formula	symmetry	system	functional	remark	result	experiment
BiSb3Se3Te3	Cm	-	PET-OMat-S+D3(BJ) (machine-learned potential)	-	bulk modulus B 31 GPa	-
(10-10)-oriented alpha-titanium surface	-	thickness t = 7.6 Å	GGA-PBE	-	specific surface energy 2.0 J/m^2	Ti (P63/mmc): mean surface energy 1.7 J/m²
copper indium aluminum oxide Cu2InAlO4	P-3m1, No. 164	-	GGA-PBEsol	-	bulk modulus B 156 GPa	-
Ag (silver)	R-3m, No. 166	(0001)-oriented surface, thickness t = 21.0 Å	GGA-PBE	-	average DOS within approximately ±0.2 eV of the Fermi level 0.300 states/eV per atom	-
strontium hafnium ruthenium oxide Sr2HfRuO6	C2/m, No. 12	La_Sr center, 1 out of 8	GGA-PBE	-	lattice parameter a 9.864 Å; b lattice parameter 5.701 Å; c 5.751 Å; avg. dopant–NN distance (12 neighbors) 2.814 Å; relative change in volume per atom 0.107 %	-
LiSbBr4	R-3m, No. 166	Sb_Li (q = 0) center, 24-site supercell	PBE+D3(BJ)	-	calculated occupied-unoccupied gap 0.000 eV	-
CrSi2 (chromium disilicide)	I4/mmm, No. 139	(110)-oriented surface, thickness t = 10.8 Å	r²SCAN	doubtful	calculated band-gap energy 0.0 eV	bulk CrSi2 (P6222): band gap 0.3 eV (approximate)
silver indium bromide AgInBr4	P2_1/c, No. 14	-	GGA-PBEsol	-	formation energy -0.8 eV/atom	-
scandium indium nitride ScInN2	C2/m, No. 12	(010)-oriented surface, thickness t = 6.4 Å	DFT-LDA	-	IP 4.6 eV	-
zirconium scandium gallium telluride Zr5ScGaTe2	Amm2, No. 38	-	GGA-PBEsol	-	formation energy -0.7 eV/atom	-
Ga3As2Sb	Imm2	-	GGA-PBEsol	-	lattice parameter a 4.110 Å; b lattice parameter 12.32 Å; c 5.808 Å; ρ 5.428 g/cm³; mean nearest-neighbour distance 2.480 Å; average bond length from As to its 4 closest atoms 2.467 Å	-
lithium cobalt gallium oxide LiCo2GaO4	C2/m, No. 12	-	r2SCAN+rVV10	doubtful	average DOS within approximately ±0.2 eV of the Fermi level 0.051 states/eV per atom	-
fluorite calcium fluoride	-	Cl_F center, 1 out of 16	HSE06@PBE	-	calculated largest energy gap near the Fermi level 8.242 eV; calculated occupied-unoccupied gap 8.242 eV	undoped CaF2 (Fm-3m): band gap 11.8 eV (indirect)
K4Na4AsPCl2	Pm, No. 6	-	GGA-PBEsol	-	lattice parameter a 8.059 Å; b lattice parameter 4.887 Å; c 8.779 Å	-
intermetallic Au2Pb	Fd-3m, No. 227	Ag_Au center, 1 out of 16	GGA-PBE	-	calculated occupied-unoccupied gap 0.000 eV	-
willemite-II silicon nitride	-	V_N (q = 0) center, N-rich limit, 28-atom supercell	SevenNet-0+D3(BJ) (machine-learned potential)	-	formation energy E_f 5.4 eV	-
AlCl3 (aluminium chloride)	C2/m, No. 12	2D sheet, 1 layer thick	PET-OMAD-S+D3(BJ) (machine-learned potential)	-	cleavage energy 0.2 J/m^2	-
(10-10)-oriented wurtzite cadmium selenide surface	P6_3mc, No. 186	thickness t = 7.5 Å	HSE	-	IP 6.2 eV	CdSe (wurtzite, P63mc): ionisation energy 6.62 eV (photothreshold)
platinum nickel sulfide PtNiS2	R3m, No. 160	2D sheet, 2-layer slab	rev-vdW-DF2	doubtful	work function 5.4 eV	-
SbNi2AlO6	R3, No. 146	V_Ni (q = 0) center (site 1 of 2), 40-site supercell	RPBE	-	net spin magnetic moment per cell 0.000 μB; largest on-site spin moment 1.546 μB	-
AuCu2AsSe2S2	Cmm2, No. 35	-	PBE+D4	-	average DOS within approximately ±0.4 eV of the Fermi level 0.521 states/eV per atom; mixing energy relative to AuCu2AsS4 and AuCu2AsSe4 in the P-42m structure 2.264 meV atom⁻¹	-
WMoSe2Te2	P3m1, No. 156	-	HSE06@PBE	-	calculated largest energy gap near the Fermi level 1.136 eV; calculated occupied-unoccupied gap 1.136 eV	-
tantalum niobium nitride TaNb3N4	Fmm2, No. 42	-	MACE-MPA-0 (machine-learned potential)	-	modulus of rigidity (Hill average) 175.3 GPa; VRH-averaged elastic modulus E 460.0 GPa; Hill-averaged Poisson ratio 0.312	-
Sn2SiGeO8	Immm	-	GGA-PBE	-	harmonic average of the effective mass of holes over crystal directions 1.534 m_0; modulus of rigidity (Hill average) 104.2 GPa; VRH-averaged elastic modulus E 264.4 GPa; highest zone-center phonon frequency of the computed cell 805.6 cm⁻¹; Hill-averaged Poisson ratio 0.269; polycrystalline longitudinal elastic wave velocity vl 7.390 km/s	-
As4S3Se3	Cm, No. 8	2D sheet, 3-layer slab	DFT-LDA	doubtful	electron affinity χ 4.5 eV	-
(100)-oriented SnSi2Ge3 surface	I-4m2, No. 119	H-capped slab of thickness 4.1 Å	GGA-PBE	-	electron affinity χ 3.3 eV	-
(110)-oriented B2 ScAg surface	-	thickness t = 12.2 Å	GGA-PBE	-	specific surface energy 1.1 J/m^2	-
Zn2Al5	C2/m	neutral Zn-on-Al antisite (next to 10 Al and 2 Zn), 35-atom cell, Zn-rich	GGA-PBE	-	formation energy E_f 0.1 eV	-
intermetallic AuGaAl	F-43m, No. 216	-	GGA-PBE	-	lattice parameter a 6.116 Å; ρ 8.527 g/cm³; mean nearest-neighbour distance 2.648 Å; smallest interatomic separation 2.648 Å	-
Hg4TeSO8	P2, No. 3	-	r2SCAN+D3(BJ)	-	ρ 7.246 g/cm³; mean nearest-neighbour distance 1.817 Å; lattice parameter a 6.419 Å; b lattice parameter 4.566 Å; c 8.526 Å; lattice angle β of the conventional cell 91.65 degrees	-
AuGa	Pnma	(100) surface, 6.2 Å film	r²SCAN	doubtful: it includes the strain energy of another functional's geometry	specific surface energy 0.9 J/m^2	-
Na2Mg2SbAs	Pmma, No. 51	-	GGA-PBEsol	-	lattice parameter a 6.373 Å; b lattice parameter 6.349 Å; c 7.375 Å	-